One CH4 molecule in densified a-SiO₂ (at the transition state in the bottleneck of one simulation cell, within a ring of 7 Si and 7 O, centered 1.84 Å from the nearest atom of the unperturbed glass, shortest contact H···O 1.82 Å) was studied in r²SCAN+rVV10 (remark: the glass is a bond-switching model), where its guest harm. vib. freq. (13th highest, glass fixed) equals 350 1/cm and its guest harm. vib. freq. (14th highest, glass fixed) equals 310 1/cm.

Within r²SCAN+rVV10, one HF molecule in amorphous hydrogenated silicon carbonitride (a-SiCN:H) containing 21 at.% hydrogen (Si₄₆N₃₂C₂₆H₂₈ model) (at the saddle point of the hop through one cell's limiting aperture, centered 1.75 Å from the closest atom of the undeformed glass, nearest contact F–H 1.82 Å) (remark: the glass is a bond-switching model; for the intact gas, which may also react with the glass; the gas reacts beyond the saddle; one of the path's saddles is unconfirmed, so the barrier may be too low) is found to have a highest harmonic frequency of the guest (host atoms fixed) of 3650 1/cm, a 2nd highest harmonic frequency from the guest-only partial Hessian of 660 1/cm, a 3rd highest harmonic eigenfrequency of the guest with the glass immobilised of 310 1/cm, a guest harm. vib. freq. (4th highest, glass fixed) of 260 1/cm and a guest harm. vib. freq. (5th highest, glass fixed) of 100 1/cm.

One Cl2 molecule in porous organosilicate glass (SiCOH) with two methyl groups to three Si (modelled as Si27C18O45H54) (at one cell's lowest site, centred 3.02 Å from the nearest atom of the undisturbed glass, closest contact Cl to O 2.69 Å, at rest) was studied in r²SCAN+rVV10 (remark: the glass is a bond-switching model; for the intact gas, which may also react with the glass), where its highest harmonic frequency of the guest (host atoms fixed) equals 510 1/cm, its 2nd highest harmonic frequency from the guest-only partial Hessian equals 100 1/cm, its 3rd highest harmonic eigenfrequency of the guest with the glass immobilised equals 90 1/cm, its guest harm. vib. freq. (4th highest, glass fixed) equals 60 1/cm, its guest harm. vib. freq. (5th highest, glass fixed) equals 40 1/cm and its guest harm. vib. freq. (6th highest, glass fixed) equals 30 1/cm.

Within r²SCAN+rVV10, one CH4 molecule in organosilicate glass (SiCOH) with CH2 as a quarter of its bridges (modelled as Si32C16O48H32) (at one cell's bottleneck, centred 1.63 Å from the nearest atom of the undisturbed glass, closest contact H to H 1.97 Å, at the transition state) (remark: the glass is a bond-switching model; one of the path's saddles is unconfirmed, so the barrier may be too low) is found to have a guest harm. vib. freq. (7th highest, glass fixed) of 1340 1/cm, a guest harm. vib. freq. (8th highest, glass fixed) of 1330 1/cm, a guest harm. vib. freq. (9th highest, glass fixed) of 1320 1/cm, a guest harm. vib. freq. (10th highest, glass fixed) of 420 1/cm, a guest harm. vib. freq. (11th highest, glass fixed) of 300 1/cm and a guest harm. vib. freq. (12th highest, glass fixed) of 280 1/cm.